Crystal & Symmetry & Functional & Remark & Energy of formation [eV/atom] \\
\hline
Be$_{2}$Sn$_{2}$P$_{3}$As & C2, No. 5 & r²SCAN & - & -0.3 \\
Sr5Mg & P4/mmm & GGA-PBEsol & - & 0.0 \\
CoRhPt$_{4}$Al$_{6}$ & I4/mmm, No. 139 & r²SCAN & - & -0.9 \\
Zr2TaSiC4 & P3m1 & rev-vdW-DF2 & doubtful: it includes the strain energy of another functional's geometry & -0.1 \\
Ti$_{3}$Cu$_{2}$NiGaAl$_{2}$ & Amm2, No. 38 & BLYP & doubtful: it includes the strain energy of another functional's geometry & -0.4 \\
CaPb$_{2}$TeO$_{6}$ & C2/m, No. 12 & MS-PBEl & - & -1.5 \\
antiperovskite Mn$_{3}$InN & Pm$\bar{3}$m, No. 221 & GGA-PBEsol & - & -0.2 \\
TaV$_{3}$CN & Cm, No. 8 & GGA-PBEsol & doubtful: the cells may differ in a second way, such as a distortion that only some of them made, so their differences needn't come from the stated change & -0.8 \\
ScTi5 & P-62m & DFT-LDA & doubtful: it includes the strain energy of another functional's geometry & 0.1 \\
Hg$_{2}$Zn$_{3}$S$_{3}$Te$_{2}$ & R3m, No. 160 & HSE & doubtful: it includes the strain energy of another functional's geometry & -0.5 \\
La$_{3}$LuAg$_{4}$O$_{4}$ & I4mm, No. 107 & r²SCAN+D3(BJ) & - & -2.1 \\
Na$_{3}$MoO$_{3}$F$_{3}$ & R3, No. 146 & DFT-LDA & - & -2.7 \\